Simulation summary

the gas-phase dissociative ionization e⁻ + TeBr3 → TeBr2⁺ + Br + 2 e⁻ by r²SCAN-D4//ωB97X-D3(BJ) (remark: not checked against measurements) => thermochemical threshold energy at 0 K 9.84 eV
hydroxylated monoclinic HfO2(-111), with 2.3 terminal OH and 2.3 bridging OH per nm², band of the symmetric C-H stretch of CH3 bonded to Si (3 modes per cell) at the reacting site after the step O-H* + SiMe3Cl → O-SiMe3* + HCl, 1.3 nm² cell by PBEsol (remark: not checked against measurements; the product may have lower forms) => infrared intensity (per cell, field normal to the surface) 1.3 km/mol
Si(100)-(2×1):H,OH with one of each on every dimer and all OH along the same edge of the row, O atom (in C2H4O2; bonded to H and C) of reacted acetic acid (inserted into a surface Si-Si bond), coverage 0.85 per nm² by r²SCAN ΔSCF on r²SCAN+rVV10 geometries (remark: other products may be lower) => core-level O 1s binding energy (from the vacuum level of the adsorbate-free surface, calibrated to one measured line) 537.39 eV
Ru (0001), bare, tricarbonyl(2,3-dimethylbutadiene)ruthenium adsorbed on a full inhibitor layer of butanal (bound by butanal → C4H7O* + ½ H2; 3.8 per nm²), 1.57 nm² cell, gas at 10 Pa by transition-state theory on rev-vdW-DF2//r²SCAN+rVV10 (remark: not checked against measurements; with estimated vibrations) => log10 of the equilibrium fractional coverage by the intact molecule, ignoring reactions (250 °C) -10.6